Simulation summary

Within LDA on r2SCAN+rVV10 geometries, a ferroelectric o-phase (Pca21) Hf0.5Zr0.5O2 (001) layer between two grounded Ti-terminated TiN (111) contacts (10 cation layers, ordered alloy, rock-salt TiN strained to match the film, abrupt interfaces, single domain, polarization referenced to cubic fluorite) (remark: not checked against measurements; the film became distorted at an interface) is found to have an out-of-plane electric field in the film (negative if it opposes the polarization) of -1.7 MV/cm.